PbGe2SSe2 (Imm2, orthorhombic) (under 4 GPa pressure) was studied in r²SCANh, where its theoretical lowest direct bandgap equals 0.386 eV and its median of the energy distribution of optical transitions equals 2.790 eV.
CaBi2HfO6 (R3, rhombohedral) was studied in r²SCANh, where its theoretical lowest direct bandgap equals 4.332 eV.
Ga2Al3P5 (Cm) (+1.5% uniaxial strain along [100]) was studied in DFT-PBEsol, where its theoretical lowest direct bandgap equals 1.837 eV.
Ag2SiO3 (P212121, orthorhombic) ([010] axis strained uniaxially by -0.8%) was studied in DFT-PBEsol, where its theoretical lowest direct bandgap equals 0.575 eV.
A-type La2O3 was studied in DFT-PBEsol, where its theoretical lowest direct bandgap equals 3.868 eV. When La2O3 (C-form, Ia-3) is measured, the optical gap is 5.6 eV (film, onset of strong absorption, UV absorption edge).
Ba2BiPO2Te3 (Cm, monoclinic) was studied in DFT-HSE06, where its theoretical lowest direct bandgap equals 1.645 eV.
Within DFT-r2SCAN, anatase TiO2 is found to have a theoretical lowest direct bandgap of 2.877 eV. In the lab, it shows a smallest direct gap of 3.5 eV (anatase).
Pb2SnSTe2 (I4/mmm, tetragonal) (under 1.5 GPa pressure) was studied in HLE17, where its theoretical lowest direct bandgap equals 0.747 eV.
Within DD-RSH-CAM, Na2H16SO12 (P-1, triclinic) (+0.75% isotropic strain within the (001) plane) is found to have a theoretical lowest direct bandgap of 10.68 eV.
SnZnGe2O6 (R3, rhombohedral) was studied in DFT-HSE06, where its theoretical lowest direct bandgap equals 3.791 eV and its median of the energy distribution of optical transitions equals 9.487 eV.
Within HSE06@PBE, cubic K2SnCl6 (+2% isotropic strain within the (001) plane) is found to have a theoretical lowest direct bandgap of 3.766 eV.
Within WC, GaAlPAs (Pmm2, orthorhombic) (-3% isotropic strain within the (001) plane) is found to have a theoretical lowest direct bandgap of 1.425 eV.